crystal	space group	theory	remark	ΔH_f [eV atom⁻¹]
C18H10Br2N2	P21/c	rVV10	-	-0.09
Mn2CoPtNi2	P4mm	LDA	-	0.10
LuNi4Ga2Al	R-3m	LDA	doubtful: it includes the strain energy of another functional's geometry	-0.53
B3N2As	R32	rSCAN	doubtful: it includes the strain energy of another functional's geometry	-0.61
MgSc2HfO6	R-3	r²SCAN	-	-3.62
Ag2PtF6	P-3m1	PET-MAD-S 1.6 (machine-learned potential)	-	-1.46
InAlO3	Pm-3m	MS-PBEl	-	-1.79
RuCu3Al4	Cmmm	GGA-PBEsol	-	-0.37
Al3NbO7	Pnma	MACE-MPA-0+D3(BJ) (machine-learned potential)	-	-2.79
ZnCd3TeSe3	R3m	HSE	-	-0.71
MoNbS4	Pmma	LDA	doubtful: it includes the strain energy of another functional's geometry	-1.16
Cr2Hf2C3	C2/m	PET-OMat-S (machine-learned potential)	-	-0.61